Simulation summary

We ran DFT (r2SCAN) on Nb5Ga13 [Cmmm] and found that its energy of formation is -0.36 eV per atom.
When orthorhombic AuSc3 [Immm] is calculated with DFT (r2SCAN), the energy of formation is -0.45 eV per atom.
When tetragonal InRh2La [P4/mmm] is calculated with DFT (r2SCAN), the energy of formation is -0.65 eV per atom.
We ran r2SCAN+U+rVV10 on Ag2Cu2Cl5 [P21/m] and found that its energy of formation is -0.64 eV per atom.
We ran DFT (r2SCAN) on rhombohedral HfMgLa2O6 [R-3] and found that its energy of formation is -3.62 eV per atom.
When SrPd4P2 [Cmmm] is calculated with DFT (r2SCAN), the energy of formation is -0.75 eV per atom.
We ran DFT (r2SCAN) on KVO2F2 [P21/m] and found that its energy of formation is -2.84 eV per atom.
When rhombohedral Co3Yb [R-3m] is calculated with DFT (r2SCAN), the energy of formation is -0.05 eV per atom.
We ran DFT (r2SCAN) on Sc5PdZn4 [P4/mmm] and found that its energy of formation is -0.51 eV per atom.
We ran r2SCAN+rVV10 on C16H24MgN2O8 [P-1] and found that its energy of formation is -0.47 eV per atom.
We ran r2SCAN+rVV10 on SiSe [Cmc21] and found that its energy of formation is -0.33 eV per atom.
We ran r2SCAN+U on cubic strontium nickel tungstate [Fm-3m] and found that its energy of formation is -2.62 eV per atom.
When triclinic C2H24Co2N22O8 [P-1] is calculated with r2SCAN+rVV10, the energy of formation is -0.30 eV per atom.
We ran r2SCAN+rVV10 on orthorhombic Pb2BaTlCl8 [Pmmm] and found that its energy of formation is -1.66 eV per atom.
We ran r2SCAN+rVV10 on triclinic C16H18ClNO [P-1] and found that its energy of formation is -0.12 eV per atom.
We ran r2SCAN+rVV10 on triclinic AgRb2PSe4 [P-1] and found that its energy of formation is -0.76 eV per atom.
When rhombohedral Pt8La3Ge [R3m] is calculated with DFT (r2SCAN), the energy of formation is -1.00 eV per atom.
When YPd2GeSi [I4mm] is calculated with DFT (r2SCAN), the energy of formation is -0.91 eV per atom.
When Y3Pt4Si4 [Immm] is calculated with DFT (r2SCAN), the energy of formation is -1.22 eV per atom.
We ran r2SCAN+U on rhombohedral V6SnO12 [R-3] and found that its energy of formation is -2.37 eV per atom.
We ran DFT (r2SCAN) on monoclinic Sr3(BO3)2 (strontium orthoborate) [C2/m] and found that its energy of formation is -3.05 eV per atom.
We ran DFT (r2SCAN) on tetragonal PdTl2F4 [I4/mmm] and found that its energy of formation is -1.72 eV per atom.
When K3PdO2 [Pnnm] is calculated with DFT (r2SCAN), the energy of formation is -1.02 eV per atom.
We ran DFT (r2SCAN) on orthorhombic RhCuCaO4 [Imma] and found that its energy of formation is -1.48 eV per atom.
We ran r2SCAN+U on KAcCoO4 [P21/m] and found that its energy of formation is -2.10 eV per atom.
When Rb2MnTe2 [Ibam] is calculated with r2SCAN+rVV10, the energy of formation is -1.08 eV per atom.
We ran DFT (r2SCAN) on tetragonal Zn5ZrLa4 [P4/mmm] and found that its energy of formation is -0.29 eV per atom.
We ran DFT (r2SCAN) on monoclinic Cr2Ag2GeS6 [C2/m] and found that its energy of formation is -0.61 eV per atom.
We ran r2SCAN+U on monoclinic ordered Sr0.25Ca0.75MnO3 [Pm] and found that its energy of formation is -2.52 eV per atom.
We ran r2SCAN+rVV10 on rhombohedral La8Sb3PTe4 [R-3m] and found that its energy of formation is -1.76 eV per atom.
When monoclinic ThTl4Te4 [C2/m] is calculated with r2SCAN+rVV10, the energy of formation is -0.72 eV per atom.
We ran DFT (r2SCAN) on cubic PdV6Ge [Pm-3] and found that its energy of formation is -0.24 eV per atom.